At the r2SCAN molecular dynamics level, the recoil ejection of AlF2 from the surface of fluorinated α-Al2O3(0001), with 5.1 terminal F and 5.1 bridging F per nm² (kick along the outward normal to the group AlF2 as a whole with ligands that it shared with its neighbours, which has 2 Al-O and 2 F-Al bonds to the surface and whose Al lies 1.61 Å below the highest atom, 1.37 nm² cell at 0 K, one trajectory after a recoil of 14.82 eV) shows a vertical displacement of AlF2 at 8.11 fs of 0.53 Å, a vertical displacement of AlF2 at 16.72 fs of 1.02 Å, a vertical displacement of AlF2 at 27.32 fs of 1.54 Å, a vertical displacement of AlF2 at 40.53 fs of 2.06 Å, a vertical displacement of AlF2 at 54.21 fs of 2.52 Å and a vertical displacement of AlF2 at 72.61 fs of 3.03 Å.